Within DFT-r2SCAN, vacancy-mediated migration of yttrium in TiSi₂ (titanium disilicide) (space group Fddd) (on the Ti sublattice, in a pair with one Ti vacancy, cell setting with a < b < c) is found to have a net Bader charge of the Y atom in the transition state of 1.42 e, a μ(Y) at the transition state of 0 μB, a transition-state relaxation volume of 24.9 Å³, a nearest yttrium-silicon distance at the transition state of 2.69 Å and a nearest yttrium-titanium distance at the transition state of 3.17 Å.